{"formula": "zinc-blende boron monophosphide", "case": "Co_{B} center, charge +1, 1 unpaired electron", "xc": "HSE06", "remark": "rough, as its spin state depends on the k-points", "distance from Co to P (the 3 nearest P) [Å]": 2.12, "stretching force constant between Co and P (the 3 nearest P) [eV/Å²]": 12.3, "distance from Co to P (the 4th nearest P) [Å]": 2.13, "stretching force constant between Co and P (the 4th nearest P) [eV/Å²]": 13.6}